Simulation summary

r²SCAN run on Mn3CoAl4 [P4/mmm, tetragonal], substitutional Cd impurity at the Al site (12-fold site), 1-in-16 replacement finished: a = 2.780 Å, c-axis lattice parameter = 13.66 Å, average distance from the impurity site to the 12 nearest atoms = 2.759 Å, change in cell volume per atom = 2.262 %
GGA-PBEsol run on zinc-blende ZnTe, substitutional Re impurity at the Zn site, 1-in-16 replacement finished: a = 6.064 Å, average distance from the impurity site to the 4 nearest atoms = 2.568 Å, change in cell volume per atom = -0.092 %
r²SCAN run on Ta4PtNi [P4/mcc, tetragonal] finished: a = 6.282 Å, c-axis lattice parameter = 5.027 Å, ρ = 16.36 g/cm^3, average nearest-neighbor distance = 2.585 Å, shortest interatomic distance = 2.514 Å
r²SCAN run on SrRhIrGe2 [I-4m2, tetragonal] finished: a = 4.194 Å, c-axis lattice parameter = 10.85 Å
r²SCAN run on K3TaSeTe3 [R3m, rhombohedral], substitutional Nb impurity at the Ta site, 1-in-4 replacement finished: a = 12.21 Å, c-axis lattice parameter = 7.078 Å, average distance from the impurity site to the 4 nearest atoms = 2.578 Å, change in cell volume per atom = -0.002 %
r²SCAN run on Zr3S5Te, substitutional P impurity at the S site (site 1 of 2) in a sheet, 1-in-20 replacement finished: a = 6.469 Å, vertical distance between the top and bottom atoms = 3.409 Å, average distance from the impurity site to the 3 nearest atoms = 2.541 Å, relative change in area per atom = -0.555 %
r²SCAN run on BaTiV2O8 [C2/m] finished: a = 8.732 Å, length of lattice vector b = 5.575 Å, c-axis lattice parameter = 7.582 Å
r²SCAN run on CaSnF6 [Fm-3m, cubic], substitutional In impurity at the Sn site, 1-in-4 replacement finished: a = 8.500 Å, average distance from the impurity site to the 6 nearest atoms = 2.057 Å, change in cell volume per atom = 1.979 %